intermetallic Y3Ir2Ga2 [Pbcm] | r2SCAN | average volume of yttrium atoms by Bader partitioning 16.2 Å^3 | average volume of iridium atoms by Bader partitioning 27.9 Å^3 | average volume of gallium atoms by Bader partitioning 21.4 Å^3
intermetallic IrCu5Ga2 [Pbam] | r2SCAN | average volume of iridium atoms by Bader partitioning 18.3 Å^3 | average volume of copper atoms by Bader partitioning 11.6 Å^3 | average volume of gallium atoms by Bader partitioning 11.9 Å^3
LaMgPd [Pmma] | r2SCAN | average volume of lanthanum atoms by Bader partitioning 25.3 Å^3 | average volume of magnesium atoms by Bader partitioning 12.6 Å^3 | average volume of palladium atoms by Bader partitioning 35.4 Å^3
rubidium mercury beryllium bromide Rb2HgBe2Br6 [P-1] | r2SCAN+rVV10 | average volume of rubidium atoms by Bader partitioning 29.0 Å^3 | average volume of mercury atoms by Bader partitioning 43.2 Å^3 | average volume of beryllium atoms by Bader partitioning 2.1 Å^3 | average volume of bromine atoms by Bader partitioning 39.9 Å^3